Simulation summary

1. CaNbIr (P4/nmm): r²SCAN modulus of elasticity in shear 35.1 GPa, modulus of elasticity 93.0 GPa, negative ratio of transverse to axial strain 0.32, D_calc 7.69 g/cm^3, modulus of hydrostatic compression 82.8 GPa, A^U 0.48
2. O₄PtRh (P2/m): r²SCAN Curie temperature 106 K, T_ord (mean field) 192 K, T_CW 192 K, total magnon bandwidth W_mag 210 meV
3. Sc5Co2Pd (I4/mcm): r²SCAN Sc 3d partial density of states at the Fermi level per eV per Sc atom 0.73, Co 3d partial density of states at the Fermi level per eV per Co atom 0.46, Pd 4d partial density of states at the Fermi level per eV per Pd atom 0.083
4. CaSi₃Y (Cmcm): r²SCAN dip position in the reflection spectrum 450 nm, reflectance at the dip minimum 39 %
5. Ca₄F₁₀V (C2/m): r2SCAN+U mean Bader atomic volume of calcium 11.3 Å3, mean Bader atomic volume of vanadium 10.8 Å3, mean Bader atomic volume of fluorine 14.0 Å3
6. AuO₄Te (C2/m): r2SCAN shifted to the HSE06 gap long-wavelength refractive index 2.38, electronic dielectric constant 5.69, refractive index at a wavelength of 589 nm 2.33, double refraction at long wavelengths 0.212, optical birefringence at 589 nm 0.479, direct optical absorption onset E_onset at 1 μm⁻¹ 1.50 eV
7. Al₃Pt₄Sr₂ (Cmce): r²SCAN unscreened free-electron (Drude) plasma energy 3.57 eV, smallest principal value of unscreened ħω_p 3.23 eV, first (lowest) plasmon energy 14.41 eV, plasmonic quality factor −ε_1/ε_2 at 633 nm 0.45, percentage of solar radiation absorbed by an opaque slab 39 %, visible light transmittance of a 10 nm film 34 %
8. Ag₂F₈IrLi (P2/m): r2SCAN+rVV10 mean Bader charge on lithium atoms 0.93 e, mean Bader charge on silver atoms 1.04 e, mean Bader charge on iridium atoms 2.21 e, mean Bader charge on fluorine atoms -0.65 e
9. ordered Cs₁.₅K₀.₅CrO₄ (P-3m1): r²SCAN cesium 5p occupation number per atom 5.9, VBM-referenced center of mass of the occupied Cs 5p partial DOS -6.01 eV, potassium 3p occupation number per atom 6.0, VBM-referenced center of mass of the occupied K 3p partial DOS -11.13 eV, chromium 3d occupation number per atom 3.9, VBM-referenced center of mass of the occupied Cr 3d partial DOS -3.13 eV
10. Ba₅InIr (C2/c): r²SCAN Fermi-level density of states g(E_F) in the presence of SOC 0.75 per eV per atom
11. BaHP (R3m): r²SCAN calculated band-gap energy 1.1 eV
12. GaSbSe₅Sr₂ (Cmc2₁), 121Sb Mössbauer parameters: r2SCAN+rVV10 isomeric shift of Sb referred to InSb -7.61 mm/s, nuclear quadrupole coupling constant of antimony 4.40 mm/s, principal EFG component V_zz at the Sb site -10.0 ×10²¹ V/m², η_Q(Sb) 0.07
13. AlBaGa (C2): r²SCAN Al quadrupolar coupling constant C_Q (absolute value) 8.34 MHz, highest ν_NQR(Al) 2.50 MHz
14. AgGaIn₂Sn (P4/nmm): r²SCAN principal EFG component V_zz at the Ag site -3.33 ×10²¹ V/m², η_Q(Ag) 0.00, principal EFG component V_zz at the Ga site 3.74 ×10²¹ V/m², η_Q(Ga) 0.00, Ga quadrupolar coupling constant C_Q (absolute value) 15.5 MHz, highest ν_NQR(Ga) 7.74 MHz
15. Au₃Sr₂ (Immm): r²SCAN mean atomic volume 26 A^3/atom
16. Ca₂Ni₉Sr (R-3m): r²SCAN modulus of elasticity in shear 50.2 GPa, modulus of elasticity 131 GPa, negative ratio of transverse to axial strain 0.30, D_calc 6.62 g/cm^3, modulus of hydrostatic compression 111 GPa, A^U 0.32